| formula | functional | volume per atom [A^3/atom] |
|---|---|---|
| spinel N4SiTi2 | DFT (r2SCAN) | 10 |